First-principles data

crystal	space group	theory	result	experiment
Al$_{3}$VO$_{6}$	No. 148	r²SCAN+U	fully quasiharmonic direction-averaged coefficient of linear thermal expansion at room temperature (r²SCAN+U) 5.8 10⁻⁶/K; percentage of the positive CTE contribution offset by negative-Grüneisen modes at room temperature (r2SCAN+U) 0.00 %	-
CoAs$_{2}$O$_{4}$	No. 135	r²SCAN+U	fully quasiharmonic direction-averaged coefficient of linear thermal expansion at room temperature (r²SCAN+U) 10.4 10⁻⁶/K; percentage of the positive CTE contribution offset by negative-Grüneisen modes at room temperature (r2SCAN+U) 1 %	-
Ruddlesden-Popper Sr$_{3}$Fe$_{2}$O$_{6}$	No. 139	r²SCAN+U	fully quasiharmonic direction-averaged coefficient of linear thermal expansion at room temperature (r²SCAN+U) 12.6 10⁻⁶/K; percentage of the positive CTE contribution offset by negative-Grüneisen modes at room temperature (r2SCAN+U) 0.00 %; minimum directional thermal expansion coefficient at room temperature (r2SCAN+U) 11.0 10⁻⁶/K; maximum directional thermal expansion coefficient at room temperature (r2SCAN+U) 13.6 10⁻⁶/K	linear thermal expansion coefficient = 20 10⁻⁶/K (Ruddlesden-Popper, 298 to 1173 K, oxygen-excess)
AlWO$_{4}$	No. 14	r²SCAN+U	fully quasiharmonic direction-averaged coefficient of linear thermal expansion at room temperature (r²SCAN+U) 4.2 10⁻⁶/K; percentage of the positive CTE contribution offset by negative-Grüneisen modes at room temperature (r2SCAN+U) 0.00 %	-